When gaseous Ni(CO)3(py) (name: tricarbonyl(pyridine)nickel) is calculated with ωB97M-V//ωB97X-D3(BJ) (remark: not checked against measurements; the double hybrid and the other functionals disagree), the vertical ionization energy is 7.05 eV and the adiabatic ionization energy is 6.41 eV.
When the reaction O-H* + Ru(tmm)(CO)3 → O-Ru(CO)3(tmm·H)* (Ru(tmm)(CO)3 = tricarbonyl(trimethylenemethane)ruthenium) at a full inhibitor layer of aniline (bound by aniline + OH* → C6H6N* + H2O; 4.2 per nm²), less one molecule per cell, on OH-covered Cu2O(100) (5.6 bridging OH per nm²), a model for native Cu oxide (1.43 nm² cell) is calculated with optB88-vdW//r²SCAN+rVV10 (remark: not checked against measurements), the reaction energy (from the separated reactants to the adsorbed products) is 0.40 eV.
We ran DFT (r2SCAN) on a Ga atom (bonded to 4 O; 3.63 Å from the defect) at an O vacancy holding one H (charge -1; as H on metal; the missing O was bonded to 2 Ga and 1 Zn; nearest metals Ga at 1.4 Å, Zn at 1.5 Å, Ga at 2.1 Å, Zn at 3.1 Å and Ga at 3.3 Å) in a-GaZnO (Ga:Zn = 2:1) (remark: such values missed their lab check; a learned potential made the glass; metals trap two of the electrons, and in HSE06 such forms are almost never as stable as charge +1; the sign means little, as η is near 1) and found that its quadrupole coupling C_Q of ⁷¹Ga is 18.8 MHz and its field-gradient asymmetry η is 0.94.
We ran PBE0-D3(BJ)//ωB97X-D3(BJ) on e + SiBr4 → Br + SiBr3+ + 2e (dissociative ionization, gas phase) (remark: not checked against measurements) and found that its thermochemical threshold energy at 0 K is 11.36 eV.
We ran DD-RSH-CAM on P on N's site in wurtzite InN in P63mc and found that its distance from the P atom to its nearest neighbour, In (charge 0) is 2.42 Å and its displacement of the P atom from the lattice site (charge 0) is 0.04 Å.
When a P atom (bonded to 4 In at 2.55 to 2.56 Å; 7.9 Å into the InP from the interface) in a stack of HfO2 on In-terminated InP(001) is calculated with PBEsol ΔSCF on HSE06 geometries (remark: atoms' shifts narrowly missed their lab check; one small model of the interface), the core-level P 2p binding-energy shift (relative to the mean line inside the InP) is 0.00 eV, the initial-state part of the P 2p shift (relative to the mean line inside the InP) is 0.00 eV and the final-state (screening) part of the P 2p shift (relative to the mean line inside the InP) is 0.00 eV.
When an O atom (bonded to 1 In and 2 Ga; 2.70 Å from the defect) at an O vacancy (charge 0; the missing O was bonded to 2 Ga and 1 Zn; nearest metals Zn at 1.3 Å, Ga at 1.6 Å, Ga at 1.7 Å, Ga at 3.5 Å and In at 3.8 Å) in amorphous InGaZnO4 with a low mass density of 4.75 g cm⁻³ is calculated with LAK on r²SCAN geometries (remark: such values missed their lab check; a learned potential made the glass), the quadrupole coupling C_Q of ¹⁷O is 4.60 MHz.
We ran B3LYP-D4/C-PCM on TS2 (aqueous Si–O cleavage by OH⁻, Si(OSiH3)2(OCH3)-OSiH3 cluster model of SiO2) (3 further explicit waters, etchant at 1 mol/L, associative path; at this point: Si-O breaks) and found that its Si-O distance (bond to the leaving group) is 2.381 Å and its magnitude of the imaginary frequency is 161 cm-1.
We ran BEEF-vdW on rev-vdW-DF2 geometries on an ordered monolayer of the phosphonic acid C11H25O3P (R-PO(OH)2 → RPO3H* + ½ H2, R = undecyl) on unmodified tungsten (110) (remark: not checked against measurements; a small difference, which magnifies errors) and found that its reaction energy per added molecule (on going from 3.54 to 4.04 per nm², negative if favourable) is -2.4 eV and its reaction energy per added molecule (on going from 4.04 to 4.72 per nm², negative if favourable) is -3.6 eV.
We ran r²SCAN+rVV10 on the etch step SF6(g) → 3 F (each on 1 Pt) + SF3 (near the surface, with no covalent bond to it), where the SF3 is held as a cation (SF6 breaking its S-F bond) on Pt (111) surface, no adsorbates (1.07 nm² cell) (remark: not checked against measurements; a structure isn't fully relaxed; its electronic state is in doubt) and found that its activation barrier (from the adsorbed state) is 1.24 eV, its transition-state energy (relative to the separated reactants) is 0.92 eV, its reverse barrier is 1.24 eV and its overall barrier (largest rise from any state to a later one) is 1.24 eV.
When Mg on C's site in C in Fd-3m (charge -1, spin 1/2, about C3v symmetry, nucleus: C with 4 C at 1.49 to 1.56 Å and 1 Mg at 2.55 Å, 1.49 Å from the atom with the most spin, mean of 3 alike) is calculated with hybrid DFT (HSE06), the principal ¹³C hyperfine value (smallest in size) is -15.8 MHz, the principal ¹³C hyperfine value (middle in size) is -20.2 MHz, the principal ¹³C hyperfine value (largest in size) is -22.2 MHz and the core-polarization part of the isotropic ¹³C hyperfine coupling is 0.92 MHz.
We ran optB88-vdW//rev-vdW-DF2 on NH2NH adsorbed on Mo(110) precovered with 6.2 O per nm² (1.12 nm² cell) (remark: the same calculation in rev-vdW-DF2 missed its lab check on clean surfaces) and found that its formation energy (against NH3(g) and H2(g)) is -0.49 eV and its change in adsorption energy from the clean surface (positive if weaker) is -0.09 eV.